DFT results

TiTe2, sheet by GGA-PBE → DOS near E_F (about ±0.2 eV) 0.447 states/eV per atom
Ti3HfCN [Amm2], -3% uniaxial strain along [100] by r2SCAN+rVV10 → DOS near E_F (about ±0.2 eV) 0.498 states/eV per atom
MnFeNi [Imm2], +1.2% biaxial strain in the (001) plane by vdW-DF-cx (remark: doubtful: the average over energy may be far from the value at the Fermi level itself, and can even change the other way) → DOS near E_F (about ±0.2 eV) 1.466 states/eV per atom
Co2Zr [Fd-3m] by LDA → DOS near E_F (about ±0.2 eV) 1.159 states/eV per atom
Cd3Ta [Pm-3m] by LDA (VWN) → DOS near E_F (about ±0.2 eV) 0.360 states/eV per atom, average electron speed at the Fermi level 5.419 10⁵ m/s
FeB-type TiSi, +1.6% biaxial strain in the (010) plane, other dimensions held by GGA-PBEsol → DOS near E_F (about ±0.2 eV) 0.331 states/eV per atom, strain energy E_s 7.679 meV/atom, mean in-plane normal stress in the tension-positive convention 5.345 GPa
HfMoN2 [P-3m1], -3% biaxial strain in the (10-10) plane, other dimensions held by GGA-PBE → DOS near E_F (about ±0.2 eV) 0.285 states/eV per atom, strain energy E_s 50.51 meV/atom, mean in-plane normal stress in the tension-positive convention -25.96 GPa
WNb [Pm-3m] by GGA-PBE → DOS near E_F (about ±0.2 eV) 0.628 states/eV per atom, average electron speed at the Fermi level 7.724 10⁵ m/s, isotropic shear modulus μ (Hill approximation) 78.41 GPa, VRH-averaged elastic modulus E 211.6 GPa, stiffness matrix element C11 370.9 GPa, stiffness matrix element C12 166.0 GPa
Al4NiRu [R-3m], on the lattice of RuNiSi4 by GGA-PBEsol → DOS near E_F (about ±0.2 eV) 0.498 states/eV per atom
ω-Nb [P6/mmm] by GGA-PBEsol (remark: doubtful: the average over energy may be far from the value at the Fermi level itself, and can even change the other way) → DOS near E_F (about ±0.2 eV) 0.923 states/eV per atom
ReTaS4 [P-6m2], at 1 GPa by r2SCAN+rVV10 → DOS near E_F (about ±0.2 eV) 0.651 states/eV per atom
LiMg2 [P-3m1], +2.25% uniaxial strain along [11-20] by PBE+D3(BJ) → DOS near E_F (about ±0.2 eV) 0.402 states/eV per atom
ordered CuS0.8Se0.2 [R3m] by LDA → DOS near E_F (about ±0.2 eV) 0.828 states/eV per atom
NiPt2Fe [P4/mmm] by GGA-PBE → DOS near E_F (about ±0.2 eV) 0.845 states/eV per atom, average electron speed at the Fermi level 3.427 10⁵ m/s, spin polarisation near the Fermi level -55.39 %, maximum atom-resolved spin moment 3.177 Bohr magnetons, directionally averaged bare plasma frequency 5.904 eV, intraband plasma energy for polarisation parallel to the basal plane 6.037 eV
TaTiC2 [R-3m], +3% biaxial strain in the (0001) plane by GGA-PBEsol → DOS near E_F (about ±0.2 eV) 0.306 states/eV per atom, average electron speed at the Fermi level 6.354 10⁵ m/s, strain energy E_s 34.65 meV/atom, mean in-plane normal stress in the tension-positive convention 17.17 GPa
PtTiZr2Si4 [Pm], -2% biaxial strain in the (001) plane by GGA-PBEsol (remark: doubtful: the average over energy may be far from the value at the Fermi level itself, and can even change the other way) → DOS near E_F (about ±0.2 eV) 0.460 states/eV per atom